Simulation summary

CdZnO2 in P3m1 | PBE+D4 | lowest Γ-point phonon frequency excluding acoustic modes (imaginary reported as negative): 59.51 cm^-1